Simulation summary

Task: estimate the r2SCAN meta-GGA result for Pd3Te2 (R32).
Answer: volume 22 Å³ per atom

Q: What does r2SCAN meta-GGA give for Fe14CoGe (Cmmm)?
A: The bulk modulus is 173 GPa.

Q: What does r2SCAN meta-GGA give for Cr5Ge (Immm)?
A: The volume is 13 Å³ per atom.

Task: estimate the r2SCAN meta-GGA result for Fe5PdSb4 (Cm).
Answer: energy of formation 0.1 eV per atom

Task: estimate the rev-vdW-DF2 result for Ge2SeS (Pmc2_1).
Answer: energy of formation -0.3 eV per atom

Q: What does r2SCAN meta-GGA give for Ni2VSi (P63/mmc)?
A: The density is 6.88 g/cm³, the energy above competing phases is 98 meV/atom, the cohesive energy is 5.08 eV/atom and the states at Fermi level is 0.97 per eV per atom.

Task: estimate the PET-MAD, harmonic, on a structure that the potential relaxed and DFT didn't result for Ba3CaGeN4 (P2_12_12_1).
Answer: lowest optical phonon at Γ (negative if imaginary) by a learned potential 39 cm⁻¹, highest phonon at Γ without the LO shift by a learned potential 614 cm⁻¹, lowest phonon among the waves that double the cell (negative if imaginary) by a learned potential 27 cm⁻¹, most imaginary phonon (negative, or 0 if there is none) by a learned potential 0 cm⁻¹, top of the phonon spectrum by a learned potential 614 cm⁻¹ and mean phonon frequency by a learned potential 262 cm⁻¹

Task: estimate the r²SCAN+rVV10 result for Bi2Pd3S6 (C2/m).
Answer: net moment 0.0 μB per atom

Q: What does r2SCAN meta-GGA give for La3SnTe2 (P-3m1)?
A: The volume is 35 Å³ per atom.

Q: What does r²SCAN+rVV10 give for Cd2AlAsS2 (R3m)?
A: The volume is 24 Å³ per atom.

Task: estimate the r2SCAN meta-GGA result for Ni2PdCu (P4/mmm).
Answer: volume 12 Å³ per atom

Task: estimate the r2SCAN meta-GGA result for Lu2Fe4GeSiC2 (Pmma).
Answer: volume 13 Å³ per atom